formula & symmetry & system & theory & remark & result \\
\hline
Si2ON2 & Cmc21 & interstitial Ag & DD-RSH-CAM & - & nearest-neighbor Ag-O distance (charge state +1) 2.36 Å; nearest-neighbor Ag-O distance (charge state 0) 2.55 Å; nearest-neighbor Ag-O distance (charge state -1) 2.29 Å \\
alpha-SnO & - & Ag-on-Sn substitution (Ag_Sn) & DD-RSH-CAM & - & nearest-neighbor Ag-O distance (charge state -1) 2.52 Å; off-centre displacement of the Ag atom at charge -1 0.34 Å \\
C-type Y2O3 & - & Ag interstitial (Ag_i) & r²SCAN & the guest may have taken a host atom's site; this charge state isn't settled & nearest-neighbor Ag-O distance (charge state -2) 2.29 Å \\
ZnInGaO4 & R3m, no. 160 & Ag-on-In substitution (Ag_In) & DD-RSH-CAM & - & nearest-neighbor Ag-O distance (charge state -1) 2.18 Å; off-centre displacement of the Ag atom at charge -1 0.03 Å; nearest-neighbor Ag-O distance (charge state -2) 2.40 Å; off-centre displacement of the Ag atom at charge -2 0.16 Å \\